DFT results

| crystal | space group | functional | formation energy [eV per atom] |
|---|---|---|---|
| Nb3SnS8 | P-3m1 | HSE06+D3(BJ) | -0.97 |
| Mg2Ge2PBi3 | C2, monoclinic | GGA-PBEsol | 0.02 |
| TaMoC2 | P-6, hexagonal | PET-MAD-S 1.6 (machine-learned potential) | -0.09 |
| Li2RhSb | F-43m, cubic | rev-vdW-DF2 | -0.35 |